Calculated properties

When a Ga atom (neighbours O at 1.88, 1.90 and 1.90 Å; H at 1.53 Å; nearest metal Ga at 3.20 Å; 1.53 Å from the defect) at an O vacancy holding one H (charge -1; as H on metal; the missing O was bonded to 1 In, 1 Ga and 1 Zn; nearest metals In at 1.9 Å, Ga at 2.1 Å, Zn at 2.1 Å, Ga at 2.8 Å and Ga at 3.2 Å) in am-InGaZnO4 is calculated with HSE06 on r²SCAN geometries (remark: such values missed their lab check; a learned potential made the glass; it may ionize in a larger cell; metals trap two of the electrons, and in HSE06 such forms are almost never as stable as charge +1), the ⁷¹Ga NMR quadrupolar coupling parameter C_Q is -35.5 MHz and the quadrupole asymmetry parameter η is 0.23.